Computed values

HSE06 predicts that SrZrPt2Zn2 [P-3m1, trigonal] has a formation energy of -0.8 eV per atom. HSE06 predicts that Hf2SiN [Immm, orthorhombic] has a formation energy of -0.5 eV per atom. MACE-MPA-0+D3(BJ) (machine-learned potential) predicts that Mo2SSe3 [C2/m, monoclinic] has a formation energy of -0.8 eV per atom. PBEsol predicts that Zn4Al [Cmmm] has a formation energy of 0.1 eV per atom.